DFT results

We ran PBEsol on the band of the C-C stretch of CH3 bonded to C (mixed with the rock of CH3 bonded to C; bend of CH bonded to two C and Ru; the lower in wavenumber of 2 such; one mode per cell) at the reacting site after the step O-H* + Ru(EtCp)(dmpd) → O-Ru(EtCp)* + Hdmpd (dmpd = 2,4-dimethylpentadienyl) on hydroxylated (-111)-oriented monoclinic HfO2 surface with 2.3 × 10¹⁴ terminal and 2.3 × 10¹⁴ bridging OH per cm² (1.3 nm² cell) (remark: not checked against measurements; the product may have lower forms) and found that its integrated IR absorption intensity per cell, polarised along the surface normal is 0.1 km/mol. When the band of the C-H stretch of CH2 bonded to two Mo and N (the lower in wavenumber of 2 such; one mode per cell) at the reacting site after the step NMe2* → MeN=CH2* + H* (earlier: NMe2 is adsorbed alone) on bare Mo(110) (1.1 nm² cell) is calculated with r2SCAN+rVV10 (remark: not checked against measurements; the product may have lower forms), the integrated IR absorption intensity per cell, polarised along the surface normal is 0.1 km/mol. We ran PBEsol on the band of the S-H stretch of hydrogen-bonded SH2 bonded to Zn (the higher in wavenumber of 2 such; one mode per cell) at the reacting site after the step S-H* + SiMe3(NMe2) → S-SiMe3* + HNMe2 on one-third dissociated H2S monolayer on zinc-blende ZnS(110) (one molecule per surface Zn, fragments SH and H) (1.2 nm² cell) (remark: not checked against measurements; the product may have lower forms; rough, from few k-points) and found that its IR band intensity per simulation cell (sum over both field directions parallel to the surface) is 4100 km/mol. We ran rev-vdW-DF2 on the band of the Si-O stretch of OH bonded to Hf and Si (mixed with the Hf-O stretch of O bonded to Hf and La; one mode per cell) at the reacting site after the step La-O-H* + HfCl4 → La-O-HfCl3* + HCl (earlier: LaCp3 binds at O-H and loses Cp as CpH, then H2O replaces the grafted group's Cp with OH, releasing CpH (twice)) on OH-terminated α-cristobalite SiO2(101) with 4.9 single Si-OH groups per nm² (1.6 nm² cell) (remark: not checked against measurements; the product may have lower forms) and found that its integrated IR absorption intensity per cell, polarised along the surface normal is 39 km/mol. When the band of the C-C stretch of CH3 bonded to C (mixed with the rock of CH3 bonded to C; skeletal bend at C bonded to three C and N; the highest in wavenumber of 3 such; 4 modes per cell) at the reacting site after the step N-H* + Mo(NtBu)2(NMe2)2 → N-Mo(NtBu)2(NMe2)* + HNMe2 on β-Si3N4(0001) (NH2: 6.0 nm⁻², NH: 6.0 nm⁻²) (1.5 nm² cell) is calculated with PBEsol (remark: not checked against measurements; the product may have lower forms), the integrated IR absorption intensity per cell, polarised along the surface normal is 7.3 km/mol. We ran PBEsol on the band of the Mo-Cl stretch of Cl bonded to Mo and Ti (mixed with the motion of the slab's own bonds; 2 modes per cell) at the reacting site after the step MoO2Cl2 → MoO2Cl* + Cl* on clean TiN(100) (1.2 nm² cell) (remark: not checked against measurements; the product may have lower forms; less sure, as it couples to atoms that were held) and found that its integrated IR absorption intensity per cell, polarised along the surface normal is 20 km/mol. We ran rev-vdW-DF2 on the band of the Si-Ge stretch of GeH3 bonded to Si (mixed with the motion of the slab's own bonds; one mode per cell) at the reacting site after the step Ge2H6(g) → GeH3* + GeH3* (at the two atoms of one dimer (bare Si and bare Sn)) on otherwise H-terminated Si(001)-2×1 (2.4 nm² cell) (remark: not checked against measurements; the product may have lower forms; less sure, as it couples to atoms that were held) and found that its integrated IR absorption intensity per cell, polarised along the surface normal is 0.0 km/mol. We ran PBEsol on the band of the symmetric Mo-O stretch of O bonded to La and Mo (one mode per cell) at the reacting site after the step MoO2Cl2 → MoO2Cl* + Cl* on bare La2O3(0001) in its hexagonal phase (1.2 nm² cell) (remark: not checked against measurements; the product may have lower forms) and found that its integrated IR absorption intensity per cell, polarised along the surface normal is 61 km/mol.